Simulation summary

Si, complex of a substitutional aluminum impurity and the iron interstitial, charge 0, spin 3/2, about Cs symmetry, nucleus: Si with 3 Si at 2.34 to 2.35 Å, 1 Al at 2.47 Å and 1 Fe at 2.76 Å, 2.76 Å from the atom with the most spin, mean of 2 alike by PBEsol on HSE06 geometries => spin-up minus spin-down electron count in the atom's Voronoi cell 0.018 electrons